PBE+D3(BJ) gives a neutral P antisite on the In site (P_In) in cubic ordered Al₀.₂₅In₀.₇₅P (space group P-43m, cubic) (32-atom cell, from the pure elements) (remark: doubtful: it includes the strain energy of another functional's geometry) a formation energy of 2.3 eV.
PET-OMAD-S (machine-learned potential) predicts that a neutral In antisite on the Al site (In_Al) (site 1 of 2) in monoclinic ScInAl₂N₄ (space group P2/m, monoclinic) (32-atom cell, from the pure elements) has a formation energy of 3.8 eV.
PET-OMat-S (machine-learned potential) gives a neutral vacant Pb site (Va_Pb) in cubic Ta₆SnPb (space group Pm-3, cubic) (32-atom cell, from the pure elements) a formation energy of 2.6 eV.
r2SCAN+rVV10 gives a neutral vacant O site (Va_O) in CaCl2-type germanium(IV) oxide (under -1% of biaxial strain in the (100) plane, 24-atom cell, Ge-rich) (remark: doubtful: it includes the strain energy of another functional's geometry) a formation energy of 2.3 eV.
PBEsol gives a neutral B antisite on the As site (B_As) (site 2 of 2) in rhombohedral B₅N₃As₂ (space group R3m, rhombohedral) (40-atom cell, from the pure elements) a formation energy of -2.7 eV.
PBE gives a neutral W antisite on the Mo site (W_Mo) in trigonal WMoS₂Te₂ (space group P3m1, trigonal) (24-atom cell, from the pure elements) (remark: doubtful: it includes the strain energy of another functional's geometry) a formation energy of 0.4 eV.
PBE predicts that a neutral interstitial Li atom (Liᵢ) in 4H-germanium (32-atom cell, from the pure elements) (remark: doubtful) has a formation energy of -0.1 eV.
PBE predicts that a neutral Co antisite on the Zn site (Co_Zn) in rhombohedral CoZnO₃ (space group R-3, rhombohedral) (40-atom cell, from the pure elements) has a formation energy of 0.9 eV.
PBEsol predicts that a neutral vacant N site (Va_N) (next to 3 Si) in tetragonal ordered Ge₀.₅Si₂.₅N₄ (space group I-4, tetragonal) (28-atom cell, from the pure elements) has a formation energy of 5.3 eV.
MACE-MPA-0 (machine-learned potential) predicts that a neutral Pt antisite on the Se site (Pt_Se) (next to 1 Pd and 2 Pt) in monoclinic PtPdTe₂Se₂ (space group Pm, monoclinic) (24-atom cell, from the pure elements) has a formation energy of 0.5 eV.
PBEsol gives a neutral Si antisite on the Mg site (Si_Mg) in orthorhombic MgZnSiO₄ (space group Imma, orthorhombic) (28-atom cell, from the pure elements) a formation energy of 4.6 eV.
LDA gives a neutral Se vacancy (site 3 of 4) in TaMo3Se8 (space group P-6m2) (36-atom cell, from the pure elements) (remark: doubtful: it includes the strain energy of another functional's geometry) a formation energy of 3.3 eV.
MACE-MPA-0 (machine-learned potential) gives a neutral vacant As site (Va_As) (site 1 of 2) in trigonal Al₄PAs₂Sb (space group P3m1, trigonal) (32-atom cell, from the pure elements) a formation energy of 3.1 eV.
rev-vdW-DF2 gives a neutral S vacancy in paraelectric SbSI (space group Pnma) (24-atom cell, from the pure elements) a formation energy of 1.6 eV.
PBEsol gives a neutral Ga self-interstitial (Gaᵢ) in chalcopyrite copper thiogallate (space group I-42d, tetragonal) (32-atom cell, from the pure elements) a formation energy of 3.3 eV.
PBEsol predicts that a neutral vacant O site (Va_O) (next to 2 W) in monoclinic HfWO₅ (space group C2, monoclinic) (28-atom cell, from the pure elements) (remark: doubtful: the cell isn't fully relaxed) has a formation energy of 5.9 eV.
r2SCAN+D3(BJ)-ATM predicts that a neutral Mo vacancy in MoNbS2Se2 (space group P3m1) (24-atom cell, from the pure elements) has a formation energy of 5.5 eV.
PET-MAD-S 1.6 (machine-learned potential) predicts that a neutral interstitial Ar atom (Arᵢ) in monoclinic PtPdTe₄ (space group P2₁/c, monoclinic) (24-atom cell, from the pure elements) has a formation energy of 3.8 eV.
MACE-MPA-0 (machine-learned potential) predicts that a neutral Cr antisite on the W site (Cr_W) (next to 4 C and 2 N) in orthorhombic CrW₃C₂N₂ (space group Fmm2, orthorhombic) (under -2.4% of biaxial strain in the (001) plane (on the ordered crystal's own axes), 24-atom cell, from the pure elements) has a formation energy of -0.5 eV.
PET-OMat-S+D3(BJ) (machine-learned potential) gives a neutral Sb vacancy (site 1 of 6) in GaAlSb2 (space group P3m1) (36-atom cell, from the pure elements) a formation energy of 2.8 eV.
SCAN predicts that a neutral vacant Si site (Va_Si) (site 2 of 5) in monoclinic SnSi₅Ge₆ (space group Pm, monoclinic) (24-atom cell, from the pure elements) (remark: doubtful) has a formation energy of 2.5 eV.
PBEsol+D3(BJ) predicts that a neutral vacant Ge site (Va_Ge) (site 7 of 10) in monoclinic SnGe₁₀Si (space group Pm, monoclinic) (24-atom cell, from the pure elements) (remark: doubtful: it includes the strain energy of another functional's geometry) has a formation energy of 1.6 eV.
PBEsol gives a neutral Ta vacancy (site 2 of 2) in LiAgTa2O6 (space group R3) (40-atom cell, from the pure elements) a formation energy of 13.2 eV.
revPBE gives a neutral vacant W site (Va_W) in a sheet of WSeTe (36-atom cell, from the pure elements) (remark: doubtful: it includes the strain energy of another functional's geometry) a formation energy of 3.8 eV.
PBEsol+D3 predicts that a neutral vacant Al site (Va_Al) in tetragonal AlBN₂ (space group P-4m2, tetragonal) (64-atom cell, from the pure elements) (remark: doubtful: it includes the strain energy of another functional's geometry) has a formation energy of 7.1 eV.
PBE predicts that a neutral Zr antisite on the Ti site (Zr_Ti) (site 1 of 2) in orthorhombic ordered Zr₀.₂₅Ti₀.₇₅O₂ (space group Cmmm, orthorhombic) (48-atom cell, from the pure elements) (remark: doubtful: it includes the strain energy of another functional's geometry) has a formation energy of -0.3 eV.
rVV10 predicts that a neutral Be antisite on the Zn site (Be_Zn) in trigonal BeZnSe₂ (space group P3m1, trigonal) (36-atom cell, from the pure elements) (remark: doubtful: it includes the strain energy of another functional's geometry) has a formation energy of -0.6 eV.
AM05 predicts that a neutral Mg antisite on the Zn site (Mg_Zn) in rhombohedral ordered Mg₀.₅Zn₀.₅O (space group R-3m, rhombohedral) (28-atom cell, from the pure elements) (remark: doubtful: it includes the strain energy of another functional's geometry) has a formation energy of -2.7 eV.
LDA gives a neutral vacant Si site (Va_Si) in tetragonal ordered Sn₀.₅Si₀.₅C (space group P-4m2, tetragonal) (32-atom cell, from the pure elements) (remark: doubtful: it includes the strain energy of another functional's geometry) a formation energy of 8.2 eV.
PBE predicts that a neutral Se antisite on the Pt site (Se_Pt) in trigonal PtSeTe (space group P3m1, trigonal) (27-atom cell, from the pure elements) has a formation energy of 1.5 eV.
SevenNet-0 (machine-learned potential) predicts that a neutral vacant Au site (Va_Au) (next to 10 Au and 2 Ga) in rhombohedral Au₅Ga (space group R32, rhombohedral) (24-atom cell, Ga-rich) (remark: doubtful: it relaxed to a cell whose proportions differ from the given one's by over 8%) has a formation energy of 0.0 eV.
PBEsol predicts that a neutral vacant Te site (Va_Te) in trigonal WMoSe₃Te (space group P3m1, trigonal) (24-atom cell, from the pure elements) (remark: doubtful: it includes the strain energy of another functional's geometry) has a formation energy of 2.3 eV.